Relaxed structures from a DFT study of these cases:
- a 2-atom Nb cluster on bare MgO(100)
- a single Nb adatom on bare MgO(100)
- a 3-atom Nb cluster on bare MgO(100)
- a 4-atom Nb cluster on bare MgO(100)
- a 5-atom Nb cluster on bare MgO(100)
- a 6-atom Nb cluster on bare MgO(100)

They can include metastable forms and reference structures, such as a clean host or a free molecule. Learned potentials proposed many of the starting structures, and made any amorphous part.

A slab (Mg48Nb3O48, net moment 3 μB), relaxed in r2SCAN+rVV10 with the first 32 atoms held:
99
Lattice="11.8655 0 0 0 11.8655 0 0 0 22.7" pbc="T T F"
O 1.465 1.476 2
O 4.431 1.476 2
O 7.398 1.476 2
O 10.364 1.476 2
Mg 2.948 2.96 2.04
Mg 5.915 2.96 2.04
Mg 8.881 2.96 2.04
Mg 11.847 2.96 2.04
O 1.465 4.443 2
O 4.431 4.443 2
O 7.398 4.443 2
O 10.364 4.443 2
Mg 2.948 5.926 2.04
Mg 5.915 5.926 2.04
Mg 8.881 5.926 2.04
Mg 11.847 5.926 2.04
O 1.465 7.409 2
O 4.431 7.409 2
O 7.398 7.409 2
O 10.364 7.409 2
Mg 2.948 8.892 2.04
Mg 5.915 8.892 2.04
Mg 8.881 8.892 2.04
Mg 11.847 8.892 2.04
O 1.465 10.376 2
O 4.431 10.376 2
O 7.398 10.376 2
O 10.364 10.376 2
Mg 2.948 11.859 2.04
Mg 5.915 11.859 2.04
Mg 8.881 11.859 2.04
Mg 11.847 11.859 2.04
O 5.924 0.002 4.124
Mg 1.47 1.476 4.125
Mg 4.431 1.476 4.125
Mg 7.394 1.486 4.105
Mg 10.383 1.495 4.132
O 5.929 2.944 4.14
O 2.958 2.964 4.112
O 11.856 2.968 4.111
Mg 4.433 4.443 4.12
Mg 7.402 4.44 4.132
Mg 10.364 4.448 4.125
Mg 1.474 4.452 4.111
O 2.95 5.928 4.114
O 5.912 5.919 4.114
O 8.879 5.928 4.115
O 11.851 5.936 4.112
Mg 1.465 7.411 4.121
Mg 4.426 7.404 4.115
Mg 7.391 7.398 4.115
Mg 10.364 7.409 4.125
O 2.942 8.889 4.114
O 5.903 8.88 4.103
O 8.89 8.902 4.124
O 11.832 8.906 4.139
Mg 1.462 10.379 4.132
Mg 4.42 10.369 4.115
Mg 7.376 10.354 4.104
Mg 10.374 10.372 4.106
O 2.95 11.857 4.115
O 8.886 11.864 4.129
O 8.873 2.943 4.151
O 11.831 11.851 4.151
Mg 8.838 11.816 6.116
O 1.503 1.497 6.21
O 4.441 1.473 6.232
O 10.431 1.543 6.225
Mg 0.037 3.015 6.188
Mg 2.959 2.962 6.202
Mg 5.891 2.98 6.234
O 4.43 4.444 6.236
O 7.387 4.447 6.22
O 1.482 4.46 6.223
O 10.384 4.481 6.21
Mg 2.951 5.928 6.203
Mg 5.911 5.923 6.204
Mg 8.883 5.93 6.209
Mg 11.85 5.937 6.202
O 1.466 7.408 6.236
O 4.427 7.405 6.229
O 7.385 7.392 6.225
O 10.361 7.419 6.232
Mg 8.83 8.843 6.215
Mg 0.002 8.869 6.235
Mg 2.945 8.889 6.204
Mg 5.896 8.874 6.193
O 7.358 10.336 6.156
O 1.469 10.365 6.22
O 4.414 10.363 6.224
Mg 5.864 11.808 6.214
Mg 2.952 11.86 6.209
Mg 0.063 0.012 6.318
Mg 8.9 3.041 6.317
O 7.376 1.423 6.411
O 10.311 10.354 6.41
Nb 10.267 1.378 8.462
Nb 7.986 1.011 8.55
Nb 9.895 10.965 8.551

A slab (Mg48Nb3O48, net moment 3 μB), relaxed in PBEsol with the first 32 atoms held:
99
Lattice="11.8655 0 0 0 11.8655 0 0 0 22.7" pbc="T T F"
O 1.465 1.476 2
O 4.431 1.476 2
O 7.398 1.476 2
O 10.364 1.476 2
Mg 2.948 2.96 2.04
Mg 5.915 2.96 2.04
Mg 8.881 2.96 2.04
Mg 11.847 2.96 2.04
O 1.465 4.443 2
O 4.431 4.443 2
O 7.398 4.443 2
O 10.364 4.443 2
Mg 2.948 5.926 2.04
Mg 5.915 5.926 2.04
Mg 8.881 5.926 2.04
Mg 11.847 5.926 2.04
O 1.465 7.409 2
O 4.431 7.409 2
O 7.398 7.409 2
O 10.364 7.409 2
Mg 2.948 8.892 2.04
Mg 5.915 8.892 2.04
Mg 8.881 8.892 2.04
Mg 11.847 8.892 2.04
O 1.465 10.376 2
O 4.431 10.376 2
O 7.398 10.376 2
O 10.364 10.376 2
Mg 2.948 11.859 2.04
Mg 5.915 11.859 2.04
Mg 8.881 11.859 2.04
Mg 11.847 11.859 2.04
O 5.926 0.003 4.141
Mg 1.47 1.476 4.141
Mg 4.432 1.475 4.141
Mg 7.394 1.487 4.111
Mg 10.383 1.496 4.146
O 2.959 2.964 4.126
O 11.856 2.968 4.126
Mg 4.434 4.443 4.135
Mg 7.402 4.439 4.148
Mg 10.364 4.448 4.141
Mg 1.474 4.452 4.126
O 2.95 5.928 4.128
O 5.912 5.919 4.127
O 8.879 5.928 4.129
O 11.851 5.937 4.126
Mg 1.465 7.412 4.135
Mg 4.426 7.403 4.128
Mg 7.392 7.399 4.13
Mg 10.363 7.41 4.142
O 2.941 8.889 4.127
O 5.902 8.88 4.114
O 8.891 8.904 4.141
Mg 1.462 10.379 4.148
Mg 4.421 10.369 4.13
Mg 7.375 10.353 4.119
Mg 10.374 10.372 4.112
O 2.95 11.857 4.129
O 8.886 11.864 4.143
O 5.93 2.943 4.156
O 8.873 2.942 4.167
O 11.831 8.908 4.156
O 11.829 11.85 4.167
Mg 8.834 11.812 6.139
O 1.506 1.498 6.24
Mg 0.039 3.017 6.223
Mg 2.96 2.963 6.228
O 10.386 4.484 6.24
Mg 2.951 5.928 6.228
Mg 5.91 5.923 6.229
Mg 8.883 5.931 6.235
Mg 11.851 5.938 6.228
Mg 2.945 8.888 6.229
Mg 5.894 8.872 6.216
O 7.354 10.332 6.182
Mg 2.953 11.86 6.235
O 4.442 1.473 6.264
O 10.43 1.542 6.251
Mg 5.89 2.981 6.267
O 4.43 4.444 6.268
O 7.387 4.447 6.253
O 1.484 4.462 6.253
O 1.467 7.408 6.268
O 4.426 7.404 6.259
O 7.383 7.39 6.256
O 10.36 7.419 6.264
Mg 8.827 8.843 6.255
Mg 0.003 8.868 6.268
O 1.469 10.364 6.253
O 4.412 10.361 6.256
Mg 5.865 11.805 6.255
Mg 0.066 0.014 6.351
Mg 8.902 3.043 6.351
O 7.379 1.422 6.463
O 10.309 10.357 6.463
Nb 10.268 1.379 8.462
Nb 7.993 1.012 8.559
Nb 9.899 10.972 8.559

A slab (Mg48Nb3O48, net moment 3 μB), relaxed in rev-vdW-DF2 with the first 32 atoms held:
99
Lattice="11.8655 0 0 0 11.8655 0 0 0 22.7" pbc="T T F"
O 1.465 1.476 2
O 4.431 1.476 2
O 7.398 1.476 2
O 10.364 1.476 2
Mg 2.948 2.96 2.04
Mg 5.915 2.96 2.04
Mg 8.881 2.96 2.04
Mg 11.847 2.96 2.04
O 1.465 4.443 2
O 4.431 4.443 2
O 7.398 4.443 2
O 10.364 4.443 2
Mg 2.948 5.926 2.04
Mg 5.915 5.926 2.04
Mg 8.881 5.926 2.04
Mg 11.847 5.926 2.04
O 1.465 7.409 2
O 4.431 7.409 2
O 7.398 7.409 2
O 10.364 7.409 2
Mg 2.948 8.892 2.04
Mg 5.915 8.892 2.04
Mg 8.881 8.892 2.04
Mg 11.847 8.892 2.04
O 1.465 10.376 2
O 4.431 10.376 2
O 7.398 10.376 2
O 10.364 10.376 2
Mg 2.948 11.859 2.04
Mg 5.915 11.859 2.04
Mg 8.881 11.859 2.04
Mg 11.847 11.859 2.04
Mg 7.395 1.486 4.123
O 2.958 2.964 4.143
O 11.854 2.967 4.143
Mg 1.474 4.451 4.141
O 2.95 5.928 4.145
O 5.912 5.919 4.144
O 8.879 5.928 4.146
O 11.851 5.936 4.143
Mg 4.426 7.404 4.144
Mg 7.392 7.399 4.146
O 2.942 8.889 4.144
O 5.903 8.881 4.132
Mg 4.421 10.37 4.146
Mg 7.377 10.355 4.138
Mg 10.374 10.372 4.123
O 2.95 11.857 4.146
O 5.926 0.004 4.157
Mg 1.469 1.476 4.157
Mg 4.431 1.476 4.157
Mg 10.382 1.495 4.164
O 5.93 2.944 4.172
O 8.873 2.941 4.182
Mg 4.434 4.443 4.151
Mg 7.402 4.44 4.165
Mg 10.363 4.447 4.157
Mg 1.465 7.412 4.151
Mg 10.364 7.409 4.158
O 8.892 8.904 4.157
O 11.831 8.907 4.172
Mg 1.462 10.379 4.165
O 8.886 11.864 4.165
O 11.828 11.851 4.182
O 7.359 10.337 6.213
Mg 8.84 11.818 6.181
O 1.5 1.496 6.268
O 4.44 1.473 6.292
O 10.426 1.538 6.29
Mg 0.036 3.014 6.253
Mg 2.959 2.963 6.265
Mg 5.891 2.979 6.301
O 4.43 4.444 6.297
O 7.388 4.446 6.281
O 1.482 4.46 6.282
O 10.384 4.478 6.269
Mg 2.951 5.928 6.265
Mg 5.911 5.923 6.267
Mg 8.882 5.93 6.272
Mg 11.851 5.937 6.265
O 1.466 7.408 6.297
O 4.427 7.404 6.289
O 7.384 7.392 6.286
O 10.361 7.418 6.292
Mg 8.831 8.846 6.286
Mg 0.001 8.869 6.301
Mg 2.945 8.888 6.267
Mg 5.896 8.874 6.254
O 1.468 10.365 6.281
O 4.414 10.362 6.286
Mg 5.868 11.809 6.286
Mg 2.952 11.86 6.271
Mg 0.058 0.011 6.384
Mg 8.899 3.035 6.384
O 7.378 1.428 6.498
O 10.315 10.356 6.499
Nb 10.273 1.384 8.545
Nb 7.984 1.01 8.636
Nb 9.897 10.963 8.637

A slab (Mg48Nb4O48), relaxed in r2SCAN+rVV10 with the first 32 atoms held:
100
Lattice="11.8655 0 0 0 11.8655 0 0 0 22.7" pbc="T T F"
O 1.465 1.476 2
O 4.431 1.476 2
O 7.398 1.476 2
O 10.364 1.476 2
Mg 2.948 2.96 2.04
Mg 5.915 2.96 2.04
Mg 8.881 2.96 2.04
Mg 11.847 2.96 2.04
O 1.465 4.443 2
O 4.431 4.443 2
O 7.398 4.443 2
O 10.364 4.443 2
Mg 2.948 5.926 2.04
Mg 5.915 5.926 2.04
Mg 8.881 5.926 2.04
Mg 11.847 5.926 2.04
O 1.465 7.409 2
O 4.431 7.409 2
O 7.398 7.409 2
O 10.364 7.409 2
Mg 2.948 8.892 2.04
Mg 5.915 8.892 2.04
Mg 8.881 8.892 2.04
Mg 11.847 8.892 2.04
O 1.465 10.376 2
O 4.431 10.376 2
O 7.398 10.376 2
O 10.364 10.376 2
Mg 2.948 11.859 2.04
Mg 5.915 11.859 2.04
Mg 8.881 11.859 2.04
Mg 11.847 11.859 2.04
Mg 1.456 1.486 4.12
Mg 4.454 1.499 4.119
Mg 7.405 1.478 4.122
Mg 10.363 1.473 4.124
O 2.947 2.944 4.146
O 11.857 2.95 4.129
O 5.92 2.965 4.114
O 8.889 2.965 4.109
Mg 1.469 4.444 4.124
Mg 10.361 4.446 4.113
Mg 4.433 4.45 4.122
Mg 7.405 4.451 4.109
O 2.948 5.927 4.112
O 5.92 5.934 4.109
O 8.881 5.926 4.11
O 11.842 5.918 4.109
Mg 1.463 7.402 4.122
Mg 4.428 7.409 4.124
Mg 7.4 7.407 4.114
Mg 10.356 7.402 4.109
O 2.95 8.909 4.145
O 5.904 8.902 4.128
O 8.873 8.887 4.109
O 11.842 8.887 4.114
Mg 1.443 10.353 4.12
Mg 4.441 10.366 4.117
Mg 7.398 10.379 4.125
Mg 10.357 10.374 4.122
O 2.949 11.858 4.137
O 5.898 11.857 4.146
O 8.88 11.859 4.112
O 11.863 11.86 4.146
Mg 2.951 11.857 6.112
O 7.431 1.493 6.203
O 10.361 1.491 6.225
Mg 5.972 3.016 6.198
Mg 8.888 2.963 6.2
Mg 11.815 2.992 6.201
O 1.45 4.446 6.225
O 10.361 4.446 6.23
O 4.448 4.478 6.201
O 7.414 4.459 6.221
Mg 2.948 5.927 6.208
Mg 5.918 5.933 6.2
Mg 8.881 5.926 6.199
Mg 11.844 5.919 6.2
O 1.448 7.375 6.201
O 4.446 7.406 6.225
O 7.401 7.406 6.23
O 10.348 7.393 6.221
Mg 11.791 8.835 6.198
Mg 5.945 8.862 6.204
Mg 8.874 8.888 6.2
O 7.4 10.361 6.226
O 10.329 10.359 6.203
Mg 8.88 11.859 6.208
Mg 6 0.001 6.296
O 4.491 1.535 6.251
Mg 2.958 3.05 6.298
Mg 2.94 8.806 6.296
O 1.407 10.316 6.252
O 4.435 10.371 6.35
Mg 11.758 11.849 6.298
O 1.463 1.479 6.351
Nb 4.337 1.375 8.447
Nb 1.561 10.474 8.447
Nb 1.969 0.978 8.521
Nb 3.922 10.879 8.528

A slab (Mg48Nb4O48, net moment 2 μB), relaxed in r2SCAN+rVV10 with the first 32 atoms held:
100
Lattice="11.8655 0 0 0 11.8655 0 0 0 22.7" pbc="T T F"
O 1.465 1.476 2
O 4.431 1.476 2
O 7.398 1.476 2
O 10.364 1.476 2
Mg 2.948 2.96 2.04
Mg 5.915 2.96 2.04
Mg 8.881 2.96 2.04
Mg 11.847 2.96 2.04
O 1.465 4.443 2
O 4.431 4.443 2
O 7.398 4.443 2
O 10.364 4.443 2
Mg 2.948 5.926 2.04
Mg 5.915 5.926 2.04
Mg 8.881 5.926 2.04
Mg 11.847 5.926 2.04
O 1.465 7.409 2
O 4.431 7.409 2
O 7.398 7.409 2
O 10.364 7.409 2
Mg 2.948 8.892 2.04
Mg 5.915 8.892 2.04
Mg 8.881 8.892 2.04
Mg 11.847 8.892 2.04
O 1.465 10.376 2
O 4.431 10.376 2
O 7.398 10.376 2
O 10.364 10.376 2
Mg 2.948 11.859 2.04
Mg 5.915 11.859 2.04
Mg 8.881 11.859 2.04
Mg 11.847 11.859 2.04
O 11.842 0.001 4.109
Mg 1.468 1.475 4.124
Mg 4.434 1.469 4.121
Mg 7.406 1.468 4.109
Mg 10.362 1.474 4.113
O 2.947 2.976 4.146
O 5.921 2.953 4.114
O 8.889 2.954 4.109
O 11.858 2.97 4.128
Mg 1.456 4.434 4.116
Mg 4.455 4.42 4.121
Mg 7.406 4.441 4.122
Mg 10.364 4.447 4.125
O 2.948 5.926 4.136
O 5.898 5.928 4.146
O 8.881 5.926 4.112
O 11.864 5.924 4.146
Mg 1.441 7.432 4.121
Mg 4.441 7.418 4.116
Mg 7.398 7.405 4.125
Mg 10.356 7.411 4.122
O 2.95 8.876 4.146
O 5.904 8.882 4.128
O 8.873 8.898 4.109
O 11.841 8.899 4.114
Mg 1.463 10.383 4.121
Mg 4.428 10.377 4.124
Mg 7.4 10.378 4.113
Mg 10.356 10.383 4.109
O 2.948 11.859 4.112
O 5.92 11.851 4.109
O 8.881 11.859 4.11
Mg 2.948 5.926 6.109
Mg 11.843 0.001 6.2
O 4.448 1.44 6.201
O 1.45 1.475 6.225
O 7.415 1.459 6.221
O 10.362 1.474 6.23
Mg 5.972 2.9 6.199
Mg 11.817 2.929 6.202
Mg 8.889 2.956 6.2
O 7.434 4.426 6.202
O 10.363 4.428 6.225
Mg 8.881 5.926 6.209
O 7.399 7.424 6.225
O 10.328 7.426 6.202
Mg 5.945 8.923 6.202
Mg 8.873 8.896 6.2
Mg 11.789 8.952 6.2
O 1.448 10.412 6.202
O 4.446 10.377 6.225
O 7.4 10.378 6.23
O 10.347 10.393 6.221
Mg 2.948 11.859 6.208
Mg 5.918 11.851 6.2
Mg 8.881 11.859 6.199
Mg 2.958 2.87 6.297
O 1.466 4.443 6.347
O 4.496 4.379 6.257
Mg 6.003 5.915 6.298
Mg 11.758 5.937 6.298
O 4.43 7.409 6.348
O 1.4 7.473 6.257
Mg 2.938 8.982 6.297
Nb 1.562 7.311 8.449
Nb 4.333 4.542 8.45
Nb 1.967 4.945 8.512
Nb 3.929 6.907 8.511

A slab (Mg48Nb4O48, net moment 2 μB), relaxed in r2SCAN+rVV10 with the first 32 atoms held:
100
Lattice="11.8655 0 0 0 11.8655 0 0 0 22.7" pbc="T T F"
O 1.465 1.476 2
O 4.431 1.476 2
O 7.398 1.476 2
O 10.364 1.476 2
Mg 2.948 2.96 2.04
Mg 5.915 2.96 2.04
Mg 8.881 2.96 2.04
Mg 11.847 2.96 2.04
O 1.465 4.443 2
O 4.431 4.443 2
O 7.398 4.443 2
O 10.364 4.443 2
Mg 2.948 5.926 2.04
Mg 5.915 5.926 2.04
Mg 8.881 5.926 2.04
Mg 11.847 5.926 2.04
O 1.465 7.409 2
O 4.431 7.409 2
O 7.398 7.409 2
O 10.364 7.409 2
Mg 2.948 8.892 2.04
Mg 5.915 8.892 2.04
Mg 8.881 8.892 2.04
Mg 11.847 8.892 2.04
O 1.465 10.376 2
O 4.431 10.376 2
O 7.398 10.376 2
O 10.364 10.376 2
Mg 2.948 11.859 2.04
Mg 5.915 11.859 2.04
Mg 8.881 11.859 2.04
Mg 11.847 11.859 2.04
O 5.925 0.004 4.135
O 11.839 0 4.127
Mg 1.467 1.481 4.123
Mg 4.429 1.479 4.125
Mg 7.399 1.478 4.121
Mg 10.364 1.479 4.132
O 5.925 2.948 4.136
O 2.949 2.961 4.117
O 11.838 2.95 4.137
Mg 1.467 4.449 4.12
Mg 4.426 4.45 4.117
Mg 7.394 4.453 4.12
Mg 10.37 4.451 4.121
O 2.948 5.928 4.114
O 5.907 5.93 4.107
O 8.881 5.929 4.106
O 11.854 5.93 4.109
Mg 1.466 7.407 4.116
Mg 4.429 7.409 4.114
Mg 7.396 7.409 4.114
Mg 10.367 7.408 4.115
O 2.948 8.89 4.112
O 5.908 8.891 4.109
O 8.882 8.893 4.111
O 11.853 8.891 4.11
Mg 1.473 10.366 4.112
Mg 4.425 10.367 4.114
Mg 7.393 10.365 4.12
Mg 10.368 10.365 4.12
O 2.949 11.857 4.116
O 8.879 0.014 4.17
O 8.878 2.935 4.172
O 1.472 1.472 6.227
O 4.427 1.476 6.231
Mg 0.032 3.017 6.244
Mg 2.946 2.961 6.21
Mg 5.861 3.021 6.225
O 1.479 4.455 6.226
O 4.418 4.456 6.229
O 7.373 4.482 6.182
O 10.384 4.482 6.185
Mg 2.947 5.931 6.205
Mg 5.91 5.942 6.198
Mg 11.851 5.94 6.206
Mg 8.88 5.95 6.203
O 1.466 7.41 6.231
O 4.43 7.41 6.23
O 7.396 7.411 6.225
O 10.365 7.412 6.225
Mg 2.948 8.885 6.202
Mg 5.911 8.877 6.202
Mg 8.88 8.864 6.206
Mg 11.851 8.877 6.202
O 7.375 10.344 6.196
O 10.389 10.346 6.204
O 1.478 10.364 6.225
O 4.417 10.363 6.226
Mg 0.044 11.805 6.187
Mg 5.854 11.8 6.207
Mg 2.948 11.859 6.207
Mg 8.885 3.096 6.284
Mg 8.881 11.711 6.272
O 7.337 1.472 6.424
O 10.424 1.46 6.375
Nb 10.125 1.423 8.519
Nb 7.679 1.478 8.515
Nb 9.042 3.585 9.338
Nb 8.985 1.778 10.845

A slab (Mg48Nb4O48, net moment 2 μB), relaxed in PBEsol with the first 32 atoms held:
100
Lattice="11.8655 0 0 0 11.8655 0 0 0 22.7" pbc="T T F"
O 1.465 1.476 2
O 4.431 1.476 2
O 7.398 1.476 2
O 10.364 1.476 2
Mg 2.948 2.96 2.04
Mg 5.915 2.96 2.04
Mg 8.881 2.96 2.04
Mg 11.847 2.96 2.04
O 1.465 4.443 2
O 4.431 4.443 2
O 7.398 4.443 2
O 10.364 4.443 2
Mg 2.948 5.926 2.04
Mg 5.915 5.926 2.04
Mg 8.881 5.926 2.04
Mg 11.847 5.926 2.04
O 1.465 7.409 2
O 4.431 7.409 2
O 7.398 7.409 2
O 10.364 7.409 2
Mg 2.948 8.892 2.04
Mg 5.915 8.892 2.04
Mg 8.881 8.892 2.04
Mg 11.847 8.892 2.04
O 1.465 10.376 2
O 4.431 10.376 2
O 7.398 10.376 2
O 10.364 10.376 2
Mg 2.948 11.859 2.04
Mg 5.915 11.859 2.04
Mg 8.881 11.859 2.04
Mg 11.847 11.859 2.04
O 11.842 0.001 4.121
Mg 1.469 1.476 4.139
Mg 4.433 1.47 4.137
Mg 7.405 1.469 4.123
Mg 10.362 1.474 4.127
O 5.92 2.955 4.13
O 8.889 2.954 4.121
O 11.858 2.971 4.144
Mg 1.455 4.433 4.128
Mg 4.455 4.42 4.132
Mg 7.404 4.441 4.138
Mg 10.363 4.447 4.14
O 2.948 5.926 4.146
O 8.881 5.926 4.124
Mg 1.442 7.432 4.133
Mg 4.441 7.419 4.128
Mg 7.399 7.405 4.14
Mg 10.357 7.411 4.138
O 5.903 8.881 4.144
O 8.873 8.898 4.121
O 11.842 8.897 4.13
Mg 1.464 10.382 4.137
Mg 4.428 10.376 4.139
Mg 7.4 10.378 4.127
Mg 10.357 10.383 4.123
O 2.948 11.859 4.124
O 5.92 11.851 4.121
O 8.881 11.859 4.123
O 2.945 2.978 4.163
O 0 5.923 4.163
O 5.896 5.929 4.163
O 2.951 8.874 4.163
Mg 2.948 5.926 6.123
Mg 11.842 0 6.224
O 4.449 1.438 6.23
Mg 5.973 2.901 6.232
Mg 11.815 2.928 6.23
Mg 8.888 2.954 6.224
O 7.436 4.425 6.231
Mg 8.881 5.926 6.233
O 10.326 7.427 6.231
Mg 5.947 8.924 6.23
Mg 8.874 8.898 6.224
Mg 11.789 8.951 6.232
O 1.447 10.414 6.231
Mg 2.948 11.859 6.232
Mg 5.92 11.852 6.224
Mg 8.881 11.859 6.223
O 1.448 1.473 6.255
O 7.416 1.458 6.25
O 10.361 1.473 6.259
Mg 2.958 2.867 6.335
O 4.49 4.385 6.279
O 10.361 4.426 6.255
Mg 6.007 5.916 6.336
Mg 11.755 5.936 6.336
O 7.401 7.426 6.255
O 1.407 7.467 6.279
Mg 2.939 8.985 6.335
O 4.448 10.379 6.255
O 7.401 10.379 6.259
O 10.346 10.394 6.25
O 1.466 4.443 6.39
O 4.431 7.409 6.389
Nb 4.331 4.544 8.442
Nb 1.567 7.308 8.443
Nb 1.969 4.947 8.51
Nb 3.929 6.906 8.51

A slab (Mg48Nb4O48, net moment 2 μB), relaxed in rev-vdW-DF2 with the first 32 atoms held:
100
Lattice="11.8655 0 0 0 11.8655 0 0 0 22.7" pbc="T T F"
O 1.465 1.476 2
O 4.431 1.476 2
O 7.398 1.476 2
O 10.364 1.476 2
Mg 2.948 2.96 2.04
Mg 5.915 2.96 2.04
Mg 8.881 2.96 2.04
Mg 11.847 2.96 2.04
O 1.465 4.443 2
O 4.431 4.443 2
O 7.398 4.443 2
O 10.364 4.443 2
Mg 2.948 5.926 2.04
Mg 5.915 5.926 2.04
Mg 8.881 5.926 2.04
Mg 11.847 5.926 2.04
O 1.465 7.409 2
O 4.431 7.409 2
O 7.398 7.409 2
O 10.364 7.409 2
Mg 2.948 8.892 2.04
Mg 5.915 8.892 2.04
Mg 8.881 8.892 2.04
Mg 11.847 8.892 2.04
O 1.465 10.376 2
O 4.431 10.376 2
O 7.398 10.376 2
O 10.364 10.376 2
Mg 2.948 11.859 2.04
Mg 5.915 11.859 2.04
Mg 8.881 11.859 2.04
Mg 11.847 11.859 2.04
O 11.842 0.001 4.138
Mg 7.405 1.469 4.139
Mg 10.362 1.474 4.143
O 5.919 2.955 4.146
O 8.889 2.955 4.138
Mg 1.456 4.434 4.144
O 8.881 5.926 4.14
Mg 4.44 7.418 4.144
O 8.873 8.897 4.138
O 11.843 8.897 4.146
Mg 7.4 10.378 4.143
Mg 10.357 10.383 4.139
O 2.948 11.859 4.14
O 5.92 11.851 4.138
O 8.881 11.859 4.139
Mg 1.469 1.476 4.155
Mg 4.432 1.47 4.153
O 2.945 2.978 4.178
O 11.858 2.971 4.162
Mg 4.453 4.421 4.15
Mg 7.404 4.442 4.154
Mg 10.364 4.447 4.156
O 0 5.923 4.178
O 2.948 5.926 4.172
O 5.897 5.929 4.177
Mg 1.444 7.431 4.151
Mg 7.398 7.405 4.156
Mg 10.358 7.41 4.154
O 2.951 8.874 4.178
O 5.904 8.881 4.162
Mg 1.464 10.382 4.153
Mg 4.427 10.376 4.155
Mg 2.948 5.926 6.165
Mg 11.843 0 6.261
O 4.448 1.442 6.259
O 1.45 1.475 6.283
O 7.415 1.459 6.279
O 10.361 1.473 6.289
Mg 5.971 2.903 6.263
Mg 11.817 2.929 6.263
Mg 8.888 2.955 6.261
O 4.487 4.388 6.316
O 7.432 4.426 6.259
O 10.363 4.428 6.284
Mg 8.881 5.926 6.268
O 7.399 7.424 6.283
O 10.33 7.426 6.259
O 1.409 7.465 6.316
Mg 5.945 8.923 6.263
Mg 8.874 8.897 6.261
Mg 11.791 8.949 6.263
O 1.448 10.41 6.259
O 4.446 10.377 6.283
O 7.401 10.379 6.289
O 10.347 10.393 6.279
Mg 2.948 11.859 6.268
Mg 5.919 11.852 6.261
Mg 8.881 11.859 6.26
Mg 2.958 2.872 6.368
O 1.467 4.444 6.425
Mg 6.002 5.916 6.369
Mg 11.76 5.936 6.369
O 4.429 7.407 6.425
Mg 2.938 8.98 6.368
Nb 4.338 4.536 8.521
Nb 1.558 7.316 8.521
Nb 1.961 4.939 8.583
Nb 3.936 6.913 8.583

A slab (Mg48Nb4O48, net moment 2 μB), relaxed in PBEsol with the first 32 atoms held:
100
Lattice="11.8655 0 0 0 11.8655 0 0 0 22.7" pbc="T T F"
O 1.465 1.476 2
O 4.431 1.476 2
O 7.398 1.476 2
O 10.364 1.476 2
Mg 2.948 2.96 2.04
Mg 5.915 2.96 2.04
Mg 8.881 2.96 2.04
Mg 11.847 2.96 2.04
O 1.465 4.443 2
O 4.431 4.443 2
O 7.398 4.443 2
O 10.364 4.443 2
Mg 2.948 5.926 2.04
Mg 5.915 5.926 2.04
Mg 8.881 5.926 2.04
Mg 11.847 5.926 2.04
O 1.465 7.409 2
O 4.431 7.409 2
O 7.398 7.409 2
O 10.364 7.409 2
Mg 2.948 8.892 2.04
Mg 5.915 8.892 2.04
Mg 8.881 8.892 2.04
Mg 11.847 8.892 2.04
O 1.465 10.376 2
O 4.431 10.376 2
O 7.398 10.376 2
O 10.364 10.376 2
Mg 2.948 11.859 2.04
Mg 5.915 11.859 2.04
Mg 8.881 11.859 2.04
Mg 11.847 11.859 2.04
O 11.838 0.001 4.144
Mg 1.466 1.481 4.139
Mg 4.43 1.479 4.14
Mg 7.4 1.477 4.13
Mg 10.363 1.478 4.144
O 2.949 2.962 4.13
Mg 1.466 4.448 4.135
Mg 4.426 4.449 4.132
Mg 7.394 4.453 4.134
Mg 10.37 4.451 4.135
O 2.948 5.928 4.126
O 5.906 5.93 4.119
O 8.881 5.928 4.119
O 11.855 5.93 4.121
Mg 1.467 7.407 4.128
Mg 4.428 7.409 4.127
Mg 7.396 7.408 4.127
Mg 10.367 7.407 4.128
O 2.948 8.89 4.125
O 5.908 8.891 4.121
O 8.881 8.893 4.123
O 11.854 8.891 4.122
Mg 1.472 10.367 4.126
Mg 4.426 10.368 4.129
Mg 7.394 10.366 4.137
Mg 10.367 10.366 4.136
O 2.949 11.857 4.128
O 5.926 0.005 4.151
O 8.879 0.014 4.19
O 5.926 2.948 4.152
O 8.878 2.935 4.188
O 11.837 2.95 4.152
Mg 2.946 2.961 6.233
O 7.369 4.486 6.21
O 10.387 4.485 6.211
Mg 2.947 5.932 6.228
Mg 5.909 5.944 6.221
Mg 11.852 5.942 6.23
Mg 8.88 5.951 6.233
Mg 2.948 8.885 6.225
Mg 5.91 8.876 6.225
Mg 8.88 8.861 6.229
Mg 11.852 8.875 6.224
O 7.372 10.338 6.224
O 10.392 10.339 6.231
Mg 0.044 11.803 6.221
Mg 5.855 11.8 6.24
Mg 2.949 11.858 6.229
O 1.474 1.472 6.256
O 4.427 1.476 6.26
Mg 0.032 3.018 6.281
Mg 5.861 3.021 6.258
Mg 8.883 3.104 6.311
O 1.481 4.457 6.257
O 4.416 4.457 6.259
O 1.467 7.41 6.26
O 4.429 7.41 6.259
O 7.395 7.411 6.253
O 10.366 7.411 6.254
O 1.48 10.362 6.255
O 4.416 10.362 6.256
Mg 8.88 11.699 6.32
O 10.424 1.463 6.415
O 7.337 1.478 6.468
Nb 10.117 1.436 8.52
Nb 7.708 1.503 8.53
Nb 9.066 3.631 9.32
Nb 9.007 1.867 10.853
